Formula; Case; Functional; Remark; Result
adsorbed H₂ on the Al-terminated (100) surface of RuAl at a preadsorbed Al coverage of 7.4 atoms nm⁻²; 1.07 nm² cell; rev-vdW-DF2; a stray imaginary mode, so a lower structure may lie near; "net Bader charge on the adsorbate -0.02 e; work function change on adsorption -0.03 eV; highest harmonic wavenumber of the adsorbate 4228 cm-1"
CH₂CHCHC on the Si-terminated (111) surface of C54-phase TiSi₂; -; rev-vdW-DF2; the surface itself rearranges; "net Bader charge on the adsorbate -2.32 e; work function change on adsorption (one adsorbate per 1.36 nm²) -0.24 eV; highest harmonic wavenumber of the adsorbate 3043 cm-1"
atomic Cl adsorbed on GaN(0001), with three Cl for every four top Ga atoms; coverage 0.95 per nm²; r2SCAN+rVV10; "the slab has an unscreened polarization field; at best metastable, as a reacted form is lower in r2SCAN+rVV10"; "net Bader charge on the adsorbate -0.35 e; vacuum level shift on adsorption 0.07 eV; magnitude of the adsorbate's Hirshfeld spin moment 0.35 μB"
iPrOH adsorbed on β-Si3N4(0001) with 6.0 OH and 6.0 NH per nm²; coverage 0.67 per nm², intact; r2SCAN+rVV10; the surface is metastable, as it has a lower form; "net Bader charge on the adsorbate 0.05 e; vacuum level shift on adsorption -0.74 eV"
CH2CCH adsorbed on Co/Si-terminated CoSi2(110); -; rev-vdW-DF2; -; "net Bader charge on the adsorbate -1.58 e; work function change on adsorption (one adsorbate per 1.21 nm²) -0.33 eV; highest harmonic wavenumber of the adsorbate 3089 cm-1"
CCHCCHCHCC(ads) on Ru(0001); -; rev-vdW-DF2; -; "net Bader charge on the adsorbate -1.49 e; work function change on adsorption (one adsorbate per 1.02 nm²) -0.58 eV; highest harmonic wavenumber of the adsorbate 3031 cm-1"
SiH4 adsorbed on Rh(111) precovered with 7.0 Cl per nm²; 1.01 nm² cell; rev-vdW-DF2; "an adsorbed state may be short-lived; it may split as it lands"; "net Bader charge on the adsorbate 0.81 e; work function change on adsorption 0.30 eV; highest harmonic wavenumber of the adsorbate 2199 cm-1"
SiFN(CH₃)₂ on Si-terminated NbSi₂(101̄2); -; rev-vdW-DF2; -; "net Bader charge on the adsorbate -0.60 e; work function change on adsorption (one adsorbate per 1.53 nm²) -0.44 eV; highest harmonic wavenumber of the adsorbate 3031 cm-1"
HfCl₄ on AlN(0001) with the top Al atoms 75% NH₂- and 25% NH₃-covered; coverage 1.00 per nm², intact; r2SCAN+rVV10; the slab has an unscreened polarization field; "net Bader charge on the adsorbate -0.23 e; vacuum level shift on adsorption 2.81 eV"
Ti(C2H4)I3 adsorbed on Al-terminated Al3Ti(110); -; rev-vdW-DF2; some starts fell apart, so it may be short-lived; "net Bader charge on the adsorbate -2.05 e; work function change on adsorption (one adsorbate per 1.4 nm²) 0.12 eV; highest harmonic wavenumber of the adsorbate 2987 cm-1"
EtCp adsorbed on Ni/Si-terminated NiSi(010) (axes b < a < c); -; rev-vdW-DF2; -; "net Bader charge on the adsorbate -1.74 e; work function change on adsorption (one adsorbate per 1.16 nm²) -0.72 eV; highest harmonic wavenumber of the adsorbate 3083 cm-1"
Rh(acac) adsorbed on Al/Rh-terminated RhAl(110); acac: acetylacetonate; rev-vdW-DF2; -; "net Bader charge on the adsorbate -2.01 e; work function change on adsorption (one adsorbate per 1.01 nm²) -1.15 eV; highest harmonic wavenumber of the adsorbate 3050 cm-1"